Computed values

Q: What does r²SCAN give for La3Ga2Al [P4/mmm, tetragonal]?
A: The La 5d partial density of states at the Fermi level per eV per La atom is 0.42, the La 4f partial density of states at the Fermi level per eV per La atom is 0.056, the Ga 4s partial density of states at the Fermi level per eV per Ga atom is 0.031, the Ga 4p partial density of states at the Fermi level per eV per Ga atom is 0.21 and the Al 3p partial density of states at the Fermi level per eV per Al atom is 0.17.

Task: estimate the r²SCAN result for SrIr3Sn2 [P6/mmm, hexagonal].
Answer: Sr 4d partial density of states at the Fermi level per eV per Sr atom 0.15, Ir 5d partial density of states at the Fermi level per eV per Ir atom 0.48, Sn 5s partial density of states at the Fermi level per eV per Sn atom 0.033 and Sn 5p partial density of states at the Fermi level per eV per Sn atom 0.26